Within r2SCAN, tetragonal La₄Co₃RuSi₄ [P4̄m2] is found to have a plasma frequency of 1.94 eV, a rms Fermi velocity of 2.97 ×10⁵ m/s, a resistivity times mean free path of 42.0 ×10⁻¹⁶ Ω m², a lowest plasma frequency of 1.60 eV, a highest plasma frequency of 2.09 eV and a resistivity times mean free path along best axis of 35.3 ×10⁻¹⁶ Ω m².
Within r2SCAN+rVV10, TlBa6Te2I3 [C2/m] is found to have a plasma frequency of 0.77 eV, a rms Fermi velocity of 1.80 ×10⁵ m/s, a resistivity times mean free path of 183 ×10⁻¹⁶ Ω m², a lowest plasma frequency of 0.70 eV, a highest plasma frequency of 0.81 eV and a resistivity times mean free path along best axis of 159 ×10⁻¹⁶ Ω m².
Ti3Ni3Pt2 [Pmmm] was studied in r2SCAN, where its plasma frequency equals 3.78 eV, its rms Fermi velocity equals 3.54 ×10⁵ m/s, its resistivity times mean free path equals 13.4 ×10⁻¹⁶ Ω m², its lowest plasma frequency equals 3.12 eV, its highest plasma frequency equals 4.80 eV and its resistivity times mean free path along best axis equals 8.43 ×10⁻¹⁶ Ω m².
hexagonal Gd₃Rh₂Cd₃ [P6̄2m] was studied in r2SCAN, where its plasma frequency equals 3.38 eV, its rms Fermi velocity equals 4.38 ×10⁵ m/s, its resistivity times mean free path equals 21.5 ×10⁻¹⁶ Ω m², its lowest plasma frequency equals 3.17 eV, its highest plasma frequency equals 3.77 eV and its resistivity times mean free path along best axis equals 16.2 ×10⁻¹⁶ Ω m².
CaSc2 [P4/nmm] was studied in r2SCAN, where its plasma frequency equals 1.82 eV, its rms Fermi velocity equals 2.04 ×10⁵ m/s, its resistivity times mean free path equals 33.2 ×10⁻¹⁶ Ω m², its lowest plasma frequency equals 1.31 eV, its highest plasma frequency equals 2.03 eV and its resistivity times mean free path along best axis equals 26.0 ×10⁻¹⁶ Ω m².
SrLaGa3 [Cmcm] was studied in r2SCAN, where its plasma frequency equals 2.64 eV, its rms Fermi velocity equals 3.70 ×10⁵ m/s, its resistivity times mean free path equals 27.9 ×10⁻¹⁶ Ω m², its lowest plasma frequency equals 1.18 eV, its highest plasma frequency equals 3.29 eV and its resistivity times mean free path along best axis equals 18.2 ×10⁻¹⁶ Ω m².
orthorhombic CrMnPt₂ [Pmmm] was studied in r2SCAN, where its plasma frequency equals 3.95 eV, its rms Fermi velocity equals 4.27 ×10⁵ m/s, its resistivity times mean free path equals 15.3 ×10⁻¹⁶ Ω m², its lowest plasma frequency equals 3.66 eV, its highest plasma frequency equals 4.15 eV and its resistivity times mean free path along best axis equals 14.2 ×10⁻¹⁶ Ω m².
Within r2SCAN, orthorhombic La₃Ni₂Sn₂ [Immm] is found to have a plasma frequency of 2.00 eV, a rms Fermi velocity of 2.33 ×10⁵ m/s, a resistivity times mean free path of 30.2 ×10⁻¹⁶ Ω m², a lowest plasma frequency of 1.35 eV, a highest plasma frequency of 2.66 eV and a resistivity times mean free path along best axis of 17.1 ×10⁻¹⁶ Ω m².